Crystal & Case & Method & Remark & Interband share of electron reflection \\
\hline
NiSi(101)-Si (MnP prototype), flat clean surface & cut with its top layer 0.63 Å above the next (Si) layer, termination variant 1, primitive surface cell & r2SCAN & not checked against measurements & 0.32 \\
clean, flat face-centered cubic Ir(110) surface & smallest surface unit cell & r2SCAN & not checked against measurements & 0.25 \\
Si-terminated C49 ZrSi2(110) with a flat, clean surface & cut leaving the top layer 0.52 Å over a (Zr) layer, smallest surface repeat unit & r2SCAN & not checked against measurements; a lower electronic state was found but not used & 0.14 \\
Al-terminated L12 Al3Li(100) with a flat, clean surface & smallest surface unit cell & r2SCAN & not checked against measurements & 0.05 \\
Al-terminated CsCl-type ScAl(100) with a flat, clean surface & primitive surface cell & r2SCAN & not checked against measurements & 0.01 \\
clean Al-terminated Al8Mo3(100) surface (C2/m) & cut with its top layer 0.37 Å above the next (Al) layer, termination variant 1, primitive surface cell, cell with β = 101° & r2SCAN & not checked against measurements & 0.03 \\
Al-terminated D022 Al3Ti(001) with a flat, clean surface & primitive surface cell & r2SCAN & not checked against measurements & 0.11 \\
Si-terminated C49 TiSi2(110) with a flat, clean surface & cut leaving the top layer 0.50 Å over a (Ti) layer, smallest surface repeat unit & r2SCAN & not checked against measurements; a lower electronic state was found but not used & 0.11 \\